compound & symmetry & case & method & result \\
\hline
C$_5$Ge$_3$Si$_5$Sn$_3$ & R3m & +4.5% biaxial strain parallel to (0001) & DFT-PBE & near-Fermi-level density of states (DOS, window half-width ≈ 0.4 eV) 0.092 states/eV per atom; strain energy E$_s$ 41.70 meV atom⁻¹; average in-plane stress (σ$_{xx}$ + σ$_{yy}$)/2 (tensile > 0) 8.508 GPa \\
ordered Ba0.5Ca0.5TiO3 & Cmcm & - & DFT-PBEsol & electron effective mass m* 0.60 mₑ \\